{"compound": "intermetallic NbCu", "space_group": "Cmcm, no. 63", "method": "DFT (r2SCAN)", "lightness (L*)": 81, "a* value": 3, "CIELAB b* (+ yellow, − blue)": 2, "C*ab": 3}
{"compound": "hexagonal Pd2As", "method": "DFT (r2SCAN)", "lightness (L*)": 80, "a* value": 0.00, "CIELAB b* (+ yellow, − blue)": 7, "C*ab": 7}